Simulation summary

Within GGA-PBEsol, a neutral Si vacancy (site 1 of 6) in Si2CGe (space group Cm) (36-atom cell) (remark: doubtful: the result may have an error that comes from the set-up or the analysis) is found to have an average nearest-neighbor outward relaxation at the defect site of 0.158 angstrom.
Within GGA-PBEsol, a neutral vacant molybdenum site (VMo) (site 1 of 2) in delta-molybdenum mononitride (space group P6$_{3}$mc) (supercell of 32 atoms) is found to have an average nearest-neighbor outward relaxation at the defect site of -0.002 angstrom and a largest displacement of a host atom of 0.127 angstrom.
Within GGA-PBE, a neutral C vacancy in CSi7 (space group Amm2) (32-atom cell) is found to have an average nearest-neighbor outward relaxation at the defect site of 0.069 angstrom and a largest displacement of a host atom of 0.303 angstrom.
A neutral F vacancy in perovskite KMgF3 (space group Pm-3m) (40-atom cell) was studied in GGA-PBEsol, where its average nearest-neighbor outward relaxation at the defect site equals 0.008 angstrom and its largest displacement of a host atom equals 0.037 angstrom.
A neutral cobalt antisite on the magnesium site (CoMg) in Mg$_{2}$CoO$_{4}$ (space group Fd-3m) (supercell of 28 atoms) was studied in GGA-PBE, where its average nearest-neighbor outward relaxation at the defect site equals -0.149 angstrom and its largest displacement of a host atom equals 0.155 angstrom.
A neutral vacant sulfur site (VS) (site 3 of 5) in zinc monosulfide (space group Cm) (supercell of 30 atoms) was studied in GGA-PBEsol, where its average nearest-neighbor outward relaxation at the defect site equals -0.265 angstrom and its largest displacement of a host atom equals 0.530 angstrom.
A neutral indium antisite on the arsenic site (InAs) (site 3 of 6) in InGaAlAs$_{3}$ (space group P1) (supercell of 24 atoms) was studied in GGA-PBEsol, where its average nearest-neighbor outward relaxation at the defect site equals 0.110 angstrom and its largest displacement of a host atom equals 0.233 angstrom.
A neutral yttrium antisite on the scandium site (YSc) (site 4 of 4) in YSc$_{4}$In$_{2}$N$_{7}$ (space group Cm) (supercell of 28 atoms) was studied in GGA-PBEsol, where its average nearest-neighbor outward relaxation at the defect site equals 0.067 angstrom and its largest displacement of a host atom equals 0.079 angstrom.
Within r²SCAN, a neutral Ti vacancy in delta-TiH2 (space group Fm-3m) (48-atom cell) is found to have an average nearest-neighbor outward relaxation at the defect site of 0.003 angstrom and a largest displacement of a host atom of 0.033 angstrom.
A neutral indium antisite on the lead site (InPb) in Ta$_{6}$InPb (space group Pm-3) (supercell of 32 atoms) was studied in GGA-PBE, where its average nearest-neighbor outward relaxation at the defect site equals -0.032 angstrom and its largest displacement of a host atom equals 0.033 angstrom.
A neutral vacant magnesium site (VMg) in spinel MgRh$_{2}$O$_{4}$ (space group Fd-3m) (supercell of 28 atoms) was studied in r²SCAN, where its average nearest-neighbor outward relaxation at the defect site equals 0.168 angstrom and its largest displacement of a host atom equals 0.169 angstrom.
A neutral sulfur antisite on the carbon site (SC) in In$_{2}$CS (space group R3m) (supercell of 28 atoms) was studied in GGA-PBEsol, where its average nearest-neighbor outward relaxation at the defect site equals 0.168 angstrom and its largest displacement of a host atom equals 0.261 angstrom.